Simulation summary

tetragonal LaZn3Al in No. 107 by r²SCAN+SOC → cell volume per atom 19.7 A^3/atom